Calculated properties

[DFT-HSE06] CaBe2P2 (P-3m1): calculated minimum vertical gap between the valence and conduction bands = 2.18 eV
[r2SCAN+rVV10] PbEuTe2 (P4/mmm): formation energy = -1.23 eV per atom